With rev-vdW-DF2, we obtain for RuO(C2H4)F3/Ru(0001) a Ru–C bond length in the adsorbate of 2.11 Å, a d(C–C) in the adsorbate of 1.52 Å, a r_max(Ru–F), adsorbate-internal bonds of 2.35 Å and a Ru–O bond length in the adsorbate of 2.10 Å.